Computed values

TiMo2As2S2 (P63/mmc), (0001) surface | r²SCAN | work function 5.40 eV
Mn15Si8O32 (P1, #1) | r2SCAN+U | D_calc 4.06 g/cm³ | energy relative to the most stable decomposition products 27 meV/atom
Sn2TeI2 (R-3m, #166) | r2SCAN+rVV10 | average volume per atom 37.3 Å³/atom
Pt2HfIn (Fm-3m, #225), (111) surface | PBEsol (remark: perhaps lowered by a distortion) | surface formation energy 1.40 J m⁻²
Na3CuCdMo3O12 (Ia-3, #206), (110) surface | r²SCAN | surface formation energy 0.48 J m⁻²
A15 Nb3Pt (Pm-3n, #223), (211) surface | r²SCAN | surface formation energy 2.54 J m⁻²
Ce2ZrN3 (P-3m1, #164) | r²SCAN | calculated energy gap 0.00 eV
Cr3Si-type Mo3Al, (210) surface | PBEsol | surface formation energy 3.13 J m⁻²